First-principles data

amorphous InGaZnO4 (cooled at 3 K/ps), O atom (bonded to 2 In, 1 Ga and 1 Zn; 3.16 Å from the defect) at an O vacancy holding two H (charge +2; as one H on metal and a hydroxyl; the missing O was bonded to 2 In and 1 Ga; nearest metals Ga at 1.9 Å, In at 2.0 Å, In at 2.3 Å, Ga at 3.3 Å and Zn at 3.6 Å) by HSE06 on r²SCAN geometries (remark: such values missed their lab check; a learned potential made the glass) => ¹⁷O quadrupole coupling constant (C_Q) 2.83 MHz
amorphous In-Ga-Zn-O (In:Ga:Zn = 4:1:1), O atom (bonded to 3 In at 2.06 to 2.17 Å), sample 2, generated by quenching, no defect introduced by HSE06 on r²SCAN geometries (remark: such values missed their lab check; a learned potential made the glass) => ¹⁷O quadrupole coupling constant (C_Q) 5.08 MHz
a-InZnO (In:Zn = 1:1), O atom (bonded to 1 In and 3 Zn; 3.12 Å from the defect) at interstitial H (charge -1; as a hydroxyl; nearest metals Zn at 2.5 Å, Zn at 2.5 Å, Zn at 2.6 Å, In at 2.6 Å and In at 2.6 Å) by r²SCAN (remark: such values missed their lab check; a learned potential made the glass; metals trap two of the electrons, and in HSE06 such forms are almost never as stable as charge +1) => ¹⁷O quadrupole coupling constant (C_Q) 1.73 MHz, η (EFG) 0.58
amorphous Ga-Zn oxide (Ga:Zn = 1:1), O atom (bonded to 2 Ga and 2 Zn; 2.79 Å from the defect) at an O vacancy holding one H (charge -1; as H on metal; the missing O was bonded to 3 Ga; nearest metals Ga at 1.8 Å, Ga at 1.9 Å, Ga at 2.3 Å, Zn at 3.1 Å and Zn at 3.2 Å) by LAK on r²SCAN geometries (remark: such values missed their lab check; a learned potential made the glass; metals trap two of the electrons, and in HSE06 such forms are almost never as stable as charge +1) => ¹⁷O quadrupole coupling constant (C_Q) -2.35 MHz